Calculated properties

[PET-MAD-S 1.6 (machine-learned potential)] CsAuAgCl3 [Ama2]: average volume per atom = 30 Å3/atom
[PBEsol] hexagonal NiFe [P-6m2] (remark: doubtful): DOS near EF (about ±0.2 eV) = 0.866 states/eV per atom
[PBEsol] CrPS4 (chromium thiophosphate), freestanding sheet, +1% biaxial strain in its plane: average nearest-neighbor distance ⟨dNN⟩ = 2.110 Å, geometric thickness (center to center of the outermost atoms) = 3.582 Å, minimum distance from Cr to its nearest neighbors = 2.365 Å, longest Cr–neighbour distance in the first coordination sphere = 2.426 Å
[PET-OMAD-S (machine-learned potential)] tetragonal Ba2InPO6 [P4/mmm]: average volume per atom = 13 Å3/atom
[PBE] fcc zirconium: K0 = 91 GPa; vs experiment: Zr (P63/mmc): bulk modulus = 91 GPa (polycrystal, crystal bar)
[PBE] cubic Ti4IrCo6Ge6 [Im-3m]: average volume per atom = 14 Å3/atom
[PBE] trigonal In2GaSeS3 [P3m1]: DOS near EF (about ±0.2 eV) = 0.426 states/eV per atom
[LDA] monoclinic ZrHf2IrSi4 [Pm]: calculated VBM–CBM gap = 0.0 eV
[rigid-ion Morse (force field)] rhombohedral ScAlO3 (scandium aluminate) [R32], -1% uniaxial strain along [0001]: total energy per atom referenced to zero strain = 0.919 meV/atom, uniaxial stress σ (positive in tension) = -2.910 GPa
[r2SCAN] VSnS4, freestanding sheet, -2% biaxial strain in its plane: DOS near EF (about ±0.2 eV) = 0.381 states/eV per atom, spin polarisation near the Fermi level = 81.64 %, maximum local spin moment = 1.055 Bohr magnetons
[PBEsol] tetragonal CuMnSb [I-4m2], +1% uniaxial strain along [001]: average strain perpendicular to the loading direction = -0.357 %
[GLLB-SC] hexagonal ordered InGa0.5Al0.5S3 [P-6m2], at 1 GPa: hole effective mass mh* harmonically averaged over directions = 1.169 m0
[PBE] 2H-silicon carbide [P6_3mc], +1.6% biaxial strain in the (10-10) plane, other dimensions held: calculated smallest valence-to-conduction band gap at the same k-point = 3.892 eV; vs experiment: unstrained SiC (cubic, F-43m): smallest direct gap = 6.0 eV (300 K)
[LDA] Ta2PdS6, freestanding sheet, +0.8% biaxial strain in its plane: WF = 5.7 eV
[PBE] cubic Ir3ZnN [Pm-3m]: DOS near EF (about ±0.2 eV) = 0.772 states/eV per atom
[r2SCAN] Ca4Ni6O13 [Fmm2]: magnetic moment per atom = 0.0 μB per atom